compound  symmetry  method  result  measured
CdSb-type zinc monoantimonide  -  HSE06  calculated band gap E_g 0.59 eV  band gap 0.5 eV (298 K)
rhombohedral zinc orthotellurate  R3, rhombohedral  HSE06  calculated lowest direct bandgap 3.29 eV  -